Computed values

NiAlCrO4 in No. 91 by r2SCAN+U → rms displacement of Ni along c at 298 K 0.060 Å, rms displacement of Ni perpendicular to c at 298 K 0.060 Å, rms displacement of Al along c at 298 K 0.057 Å, rms displacement of Al perpendicular to c at 298 K 0.057 Å, rms displacement of Cr along c at 298 K 0.053 Å, rms displacement of Cr perpendicular to c at 298 K 0.053 Å
BaZnOTe in P63mc by r2SCAN+rVV10 → rms displacement of Ba along c at 298 K 0.127 Å, rms displacement of Ba perpendicular to c at 298 K 0.108 Å, rms displacement of Zn along c at 298 K 0.105 Å, rms displacement of Zn perpendicular to c at 298 K 0.128 Å, rms displacement of O along c at 298 K 0.106 Å, rms displacement of O perpendicular to c at 298 K 0.122 Å
Sr2NiN2 in No. 139 by DFT-r2SCAN → rms displacement of Sr along c at 298 K 0.083 Å, rms displacement of Sr perpendicular to c at 298 K 0.083 Å, rms displacement of Ni along c at 298 K 0.076 Å, rms displacement of Ni perpendicular to c at 298 K 0.084 Å, rms displacement of N along c at 298 K 0.082 Å, rms displacement of N perpendicular to c at 298 K 0.097 Å
CaCuGe2O6 in P21/c by DFT-r2SCAN → rms vibrational amplitude of Ge in the a direction at 298 K 0.067 Å, u_rms(Ge) along b at 298 K 0.067 Å, rms displacement of Ge along c at 298 K 0.067 Å, rms vibrational amplitude of O in the a direction at 298 K 0.089 Å, u_rms(O) along b at 298 K 0.087 Å, rms displacement of O along c at 298 K 0.083 Å
TbCr4Al8 in No. 139 by DFT-r2SCAN → rms displacement of Tb along c at 298 K 0.074 Å, rms displacement of Tb perpendicular to c at 298 K 0.073 Å, rms displacement of Cr along c at 298 K 0.067 Å, rms displacement of Cr perpendicular to c at 298 K 0.066 Å, rms displacement of Al along c at 298 K 0.083 Å, rms displacement of Al perpendicular to c at 298 K 0.076 Å
Mn2(PO4)Cl in No. 33 by r2SCAN+U → rms vibrational amplitude of O in the a direction at 298 K 0.111 Å, u_rms(O) along b at 298 K 0.116 Å, rms displacement of O along c at 298 K 0.095 Å, rms vibrational amplitude of Cl in the a direction at 298 K 0.114 Å, u_rms(Cl) along b at 298 K 0.113 Å, rms displacement of Cl along c at 298 K 0.149 Å
Ca2Cr2O7 in No. 2 by r2SCAN+U → rms vibrational amplitude of Ca in the a direction at 298 K 0.096 Å, u_rms(Ca) along b at 298 K 0.108 Å, rms displacement of Ca along c at 298 K 0.102 Å, rms vibrational amplitude of Cr in the a direction at 298 K 0.072 Å, u_rms(Cr) along b at 298 K 0.077 Å, rms displacement of Cr along c at 298 K 0.077 Å
Ag2FeGeSe4 in No. 31 by DFT-r2SCAN → rms vibrational amplitude of Ge in the a direction at 298 K 0.111 Å, u_rms(Ge) along b at 298 K 0.115 Å, rms displacement of Ge along c at 298 K 0.111 Å, rms vibrational amplitude of Se in the a direction at 298 K 0.134 Å, u_rms(Se) along b at 298 K 0.125 Å, rms displacement of Se along c at 298 K 0.125 Å
Na2AuBi in Cmcm by r2SCAN+rVV10 → rms vibrational amplitude of Na in the a direction at 298 K 0.178 Å, u_rms(Na) along b at 298 K 0.215 Å, rms displacement of Na along c at 298 K 0.162 Å, rms vibrational amplitude of Au in the a direction at 298 K 0.192 Å, u_rms(Au) along b at 298 K 0.150 Å, rms displacement of Au along c at 298 K 0.125 Å
orthorhombic NaBH4 by DFT-r2SCAN → rms vibrational amplitude of Na in the a direction at 298 K 0.165 Å, u_rms(Na) along b at 298 K 0.167 Å, rms displacement of Na along c at 298 K 0.172 Å, rms vibrational amplitude of B in the a direction at 298 K 0.144 Å, u_rms(B) along b at 298 K 0.144 Å, rms displacement of B along c at 298 K 0.146 Å
Na2Co(SeO4)2·2H2O in P-1 by r2SCAN+U → rms vibrational amplitude of H in the a direction at 298 K 0.179 Å, u_rms(H) along b at 298 K 0.173 Å, rms displacement of H along c at 298 K 0.152 Å, rms vibrational amplitude of Se in the a direction at 298 K 0.085 Å, u_rms(Se) along b at 298 K 0.093 Å, rms displacement of Se along c at 298 K 0.093 Å
orthorhombic ErCoO3 by r2SCAN+U → rms vibrational amplitude of Er in the a direction at 298 K 0.056 Å, u_rms(Er) along b at 298 K 0.059 Å, rms displacement of Er along c at 298 K 0.061 Å, rms vibrational amplitude of Co in the a direction at 298 K 0.049 Å, u_rms(Co) along b at 298 K 0.048 Å, rms displacement of Co along c at 298 K 0.050 Å
BiSbS3 in No. 62 by r2SCAN+rVV10 → rms vibrational amplitude of S in the a direction at 298 K 0.111 Å, u_rms(S) along b at 298 K 0.110 Å, rms displacement of S along c at 298 K 0.110 Å
CH5FO4PSc in No. 19 by r2SCAN+rVV10 → rms vibrational amplitude of O in the a direction at 298 K 0.139 Å, u_rms(O) along b at 298 K 0.129 Å, rms displacement of O along c at 298 K 0.123 Å, rms vibrational amplitude of F in the a direction at 298 K 0.083 Å, u_rms(F) along b at 298 K 0.148 Å, rms displacement of F along c at 298 K 0.120 Å
HfTi2N in No. 65 by DFT-r2SCAN → rms vibrational amplitude of N in the a direction at 298 K 0.065 Å, u_rms(N) along b at 298 K 0.066 Å, rms displacement of N along c at 298 K 0.064 Å
Rb3CoO2 in Pnma by DFT-r2SCAN → rms vibrational amplitude of O in the a direction at 298 K 0.147 Å, u_rms(O) along b at 298 K 0.191 Å, rms displacement of O along c at 298 K 0.149 Å